Computed values

Hg2CdTe3 [P-3m1]
functional: HISS
calculated bandgap: 0.00 eV

tetragonal LiCaSeF [P4/nmm, No. 129], on the lattice of SrLiSeF
functional: HSE06
calculated bandgap: 3.80 eV

WSb2 [Pnnm]
functional: r2SCAN
calculated bandgap: 0.00 eV

ZrTaGa4 [P6/mmm]
functional: LDA
calculated bandgap: 0.00 eV

trigonal Ta3TiC2Pb2 [P3m1, No. 156], on the lattice of Ta3TiC2Ge2
functional: HSEsol
calculated bandgap: 0.00 eV

tetragonal FeRuSc4 [I422, No. 97], at 4 GPa
functional: HSE06
calculated bandgap: 0.00 eV

tetragonal SnNa2MgSe4 [I-4, No. 82], on the lattice of MgAg2SnSe4
functional: MN15
calculated bandgap: 4.21 eV

tetragonal ZnNi8 [I4/mmm, No. 139]
functional: PBEsol
calculated bandgap: 0.00 eV

trigonal Hf3Si5C8 [P3m1, No. 156]
functional: HSE06
calculated bandgap: 1.92 eV

cubic Ni7V [Fm-3m, No. 225], +2% biaxial strain in the (001) plane
functional: SCAN+rVV10
calculated bandgap: 0.00 eV

orthorhombic carbon diselenide (CSe2) [Pbcn, No. 60]
functional: HSE06+D3
calculated bandgap: 3.12 eV

orthorhombic SnTiAgS4 [Imma, No. 74], -1% uniaxial strain along [001]
functional: LDA
calculated bandgap: 0.00 eV

orthorhombic CrAsSiO [Pmma, No. 51]
functional: LDA
calculated bandgap: 0.00 eV

trigonal AgAuCl6 [P312, No. 149]
functional: r2SCAN50
remark: doubtful
calculated bandgap: 3.11 eV

tetragonal PbGeTe6 [P4/mmm, No. 123], +0.8% biaxial strain in the (110) plane
functional: PBEsol
calculated bandgap: 0.00 eV

monoclinic Cr3Te4 [C2/m, No. 12]
functional: r2SCAN
calculated bandgap: 0.00 eV

Au3Si [Pm-3m]
functional: r2SCAN+SOC
calculated bandgap: 0.00 eV

Rb2UO4 [I4/mmm]
functional: rVV10+U
calculated bandgap: 2.65 eV

monoclinic Zn4CdMgS6 [Cm, No. 8]
functional: LC-ωPBE
calculated bandgap: 8.27 eV

GaAl2B2P5 [R3m], on the lattice of GaAl2B2As5
functional: evGW0@r2SCAN
calculated bandgap: 1.71 eV

rhombohedral iron(III) telluride (Fe2Te3) [R-3, No. 148]
functional: BEEF-vdW
calculated bandgap: 0.00 eV

trigonal Zn2MgTe3 [P-3m1, No. 164]
functional: HSEsol
calculated bandgap: 0.00 eV

trigonal Sn3TiS7Te [P3m1, No. 156], +2.4% uniaxial strain along [11-20], other dimensions held
functional: MS0
calculated bandgap: 0.00 eV

monoclinic GaAl4P3As2 [Cm, No. 8]
functional: GW (G₀W₀@r2SCAN)
calculated bandgap: 1.97 eV

monoclinic Sn2Hg3CdSi2P8 [C2, No. 5]
functional: r2SCAN
calculated bandgap: 0.00 eV

Mg2Pb3Se3S2 [Imm2], -0.75% uniaxial strain along [100]
functional: LDA
calculated bandgap: 0.68 eV

CTe2 [Pbcn], at 1.5 GPa
functional: HSE06+D3
calculated bandgap: 0.80 eV

Fe3Al [I4/mmm], -3% biaxial strain in the (001) plane
functional: vdW-DF-cx
calculated bandgap: 0.00 eV
experiment: unstrained Fe3Al (Fm-3m): band gap = 0 eV (metallic, no gap)

orthorhombic Co3RuSi8 [Cmmm, No. 65], at 4 GPa
functional: r2SCAN
calculated bandgap: 0.00 eV

trigonal Sn3W2S2Se8 [P3m1, No. 156]
functional: TASK
calculated bandgap: 0.00 eV

triclinic C5H6N2O5 [P-1, No. 2], at 6 GPa
functional: HSE06+D3
calculated bandgap: 3.40 eV

orthorhombic IrFe2 [Cmcm, No. 63]
functional: PBEsol
remark: not the ground state
calculated bandgap: 0.00 eV